First-principles data

compound  symmetry  system  functional  remark  result
Ti4CrN4  I4/m  (001) biaxial strain, ε = +2.4%  CHGNet 0.3.0 (machine-learned potential)  -  strain energy per atom 9.734 meV/atom; ⟨σ∥⟩ (tension positive) 5.573 GPa
Ba3Mg2Cu2Bi4  P-3m1  (0001) biaxial strain, ε = +1%  SevenNet-l3i5+D3(BJ) (machine-learned potential)  -  strain energy per atom 1.443 meV/atom; ⟨σ∥⟩ (tension positive) 0.727 GPa
Pd5Ag  C2/m  (001) biaxial strain, ε = -1%  EAM (force field)  -  strain energy per atom 2.598 meV/atom; ⟨σ∥⟩ (tension positive) -2.862 GPa
MgSc2Fe  P4/mmm  (001) biaxial strain, ε = -2%  TM  -  strain energy per atom 7.436 meV/atom; ⟨σ∥⟩ (tension positive) -2.930 GPa
Fe3Al  Fm-3m  +1.5% uniaxial strain along [110], other dimensions held  PET-OMat-S (machine-learned potential)  -  strain energy per atom 2.138 meV/atom; uniaxial tensile stress (negative in compression) 3.807 GPa
In3GaAsSb3  R3m  (10-10) biaxial strain, ε = +0.8%  BEEF-vdW  -  strain energy per atom 0.908 meV/atom; ⟨σ∥⟩ (tension positive) 0.556 GPa
SrHg2InBi  C2/m  (010) plane strained biaxially by +2%, remaining dimensions unchanged  DFT (PBEsol)  -  strain energy per atom 5.778 meV/atom; ⟨σ∥⟩ (tension positive) 1.556 GPa
Cs2CoSeSF  Cm  -1% strain applied along the [11-20] axis  PET-OMat-S+D3(BJ) (machine-learned potential)  -  strain energy per atom 0.489 meV/atom; uniaxial tensile stress (negative in compression) -0.621 GPa
Ba3ZrTi2O9  Pmm2  (010) plane strained biaxially by +3%, remaining dimensions unchanged  r2SCAN meta-GGA  -  strain energy per atom 21.15 meV/atom; ⟨σ∥⟩ (tension positive) 8.011 GPa
cubic BaZrO3  -  (110) biaxial strain, ε = -1%  rigid-ion Morse (force field)  -  strain energy per atom 3.248 meV/atom; ⟨σ∥⟩ (tension positive) -3.584 GPa
HfSi4C4Sn  Cm  (001) biaxial strain, ε = -1.5%  r2SCAN meta-GGA  -  strain energy per atom 6.183 meV/atom; ⟨σ∥⟩ (tension positive) -4.759 GPa
K2NiF4-type La2NiO4  -  (001) biaxial strain, ε = +1%  MACE-MPA-0 (machine-learned potential)  -  strain energy per atom 1.831 meV/atom; ⟨σ∥⟩ (tension positive) 2.132 GPa
Rb2SbSeCl5  I4mm  sheared by +3.38% between the [110] and [001] axes  BEEF-vdW  -  strain energy per atom 0.853 meV/atom; shear stress 0.246 GPa
W4Cr9  R-3m  (0001) plane strained biaxially by -2.4%, remaining dimensions unchanged  r2SCAN meta-GGA  doubtful  strain energy per atom 33.88 meV/atom
AgBC4PN3  R3m  -1.2% uniaxial strain along [11-20]  DFT (PBEsol)  -  strain energy per atom 0.104 meV/atom; uniaxial tensile stress (negative in compression) -0.164 GPa
SiO2  P21/c  (001) biaxial strain, ε = -1%  SevenNet-0+D3(BJ) (machine-learned potential)  doubtful  strain energy per atom 0.445 meV/atom; ⟨σ∥⟩ (tension positive) -0.479 GPa
ordered Hf0.5Zr0.5O2  P-4m2  (001) biaxial strain, ε = -1.2%  r2SCAN meta-GGA  -  strain energy per atom 6.742 meV/atom; ⟨σ∥⟩ (tension positive) -7.560 GPa
Ni2Cu3  Immm  (100) biaxial strain, ε = +2%  r2SCAN meta-GGA  doubtful  strain energy per atom 8.120 meV/atom; ⟨σ∥⟩ (tension positive) 5.997 GPa
Tl2Cu2ZrSe4  C2/m  -0.5% biaxial strain in the (001) plane  DFT (PBEsol)  -  strain energy per atom 0.340 meV/atom; ⟨σ∥⟩ (tension positive) -0.424 GPa
RhCo5Ni4  P3m1  -2.25% biaxial strain in the (0001) plane  MACE-MPA-0 (machine-learned potential)  -  strain energy per atom 17.03 meV/atom; ⟨σ∥⟩ (tension positive) -11.31 GPa
C4H12Br4FeP  F-43m  (001) biaxial strain, ε = +2%  SevenNet-l3i5+D3(BJ) (machine-learned potential)  -  strain energy per atom 0.509 meV/atom; ⟨σ∥⟩ (tension positive) 0.273 GPa
PtTi4Al5  P4/m  +2.4% strain along [001], no Poisson relaxation  EAM (force field)  doubtful: it relaxed to a cell whose proportions differ from the given one's by over 8%  strain energy per atom 3.984 meV/atom; uniaxial tensile stress (negative in compression) 2.817 GPa
PbGe9  I-4m2  (100) biaxial strain, ε = -0.5%  MACE-MPA-0 (machine-learned potential)  -  strain energy per atom 0.474 meV/atom; ⟨σ∥⟩ (tension positive) -0.612 GPa
Sn2PtS3Se3  P3m1  (0001) plane strained biaxially by +1.6%, remaining dimensions unchanged  r²SCAN+D3(BJ)  -  strain energy per atom 6.295 meV/atom; ⟨σ∥⟩ (tension positive) 2.726 GPa
cotunnite HfO2  Pnma  (001) plane strained biaxially by +3%, remaining dimensions unchanged  SevenNet-0 (machine-learned potential)  -  strain energy per atom 23.34 meV/atom; ⟨σ∥⟩ (tension positive) 11.41 GPa
Cs2KTiF6  Fm-3m  -0.75% biaxial strain in the (111) plane  PET-OMat-S (machine-learned potential)  -  strain energy per atom 0.309 meV/atom; ⟨σ∥⟩ (tension positive) -0.340 GPa
ScSb3Se6  R-3m  +1% biaxial strain in the (0001) plane  rev-vdW-DF2  -  strain energy per atom 1.466 meV/atom; ⟨σ∥⟩ (tension positive) 0.902 GPa
MgIn2Se2Te2  C2  (001) plane strained biaxially by -3.6%, remaining dimensions unchanged  SevenNet-0 (machine-learned potential)  -  strain energy per atom 19.02 meV/atom; ⟨σ∥⟩ (tension positive) -2.804 GPa
Pt6AgAu  P4/mmm  (001) plane strained biaxially by +3%, remaining dimensions unchanged  DFT (PBEsol)  doubtful  strain energy per atom 40.20 meV/atom
ZrIrGa5  P4/mmm  (001) biaxial strain, ε = -2%  r2SCAN meta-GGA  doubtful  strain energy per atom 8.684 meV/atom
LuCo3CuC  P6/mmm  +1.6% uniaxial strain along [0001], other dimensions held  PET-OMat-S (machine-learned potential)  -  strain energy per atom 2.967 meV/atom; uniaxial tensile stress (negative in compression) 4.876 GPa
WMo2S2Se2Te2  P3m1  (0001) biaxial strain, ε = -3%  rVV10  -  strain energy per atom 26.65 meV/atom; ⟨σ∥⟩ (tension positive) -6.511 GPa